First-principles data

BaCu2Ga2 in I4/mmm / r²SCAN / D(EF): 0.41 per eV per atom